First-principles data

1. amorphous In-Ga-O with In:Ga = 2:1, In atom (bonded to 6 O; 3.50 Å from the defect) at an O vacancy holding two H (charge 0; as two H on metals; the missing O was bonded to 1 In and 2 Ga; nearest metals Ga at 2.0 Å, Ga at 2.1 Å, In at 2.4 Å, In at 2.9 Å and Ga at 3.6 Å): DFT (r2SCAN) (remark: not checked against measurements; a learned potential made the glass; with the core hole its sign may differ) initial-state In 1s binding-energy shift (relative to its element's mean in the defect-free film) 0.47 eV, initial-state In 1s binding-energy shift (relative to the same atom without the defect) 0.12 eV
2. amorphous In-Zn oxide (In:Zn = 2:1), In atom (bonded to 5 O and 1 H; to 6 O without the defect; 2.31 Å from the defect) at an O vacancy holding two H (charge +2; as one H on metal and a hydroxyl; the missing O was bonded to 4 In; nearest metals In at 1.9 Å, In at 2.4 Å, In at 2.5 Å, In at 2.9 Å and Zn at 3.5 Å): DFT (r2SCAN) (remark: not checked against measurements; a learned potential made the glass; without the cell's charged background, about 0.2 eV higher per unit of positive charge; with the core hole its sign may differ) initial-state In 1s binding-energy shift (relative to its element's mean in the defect-free film) 0.11 eV, initial-state In 1s binding-energy shift (relative to the same atom without the defect) 0.30 eV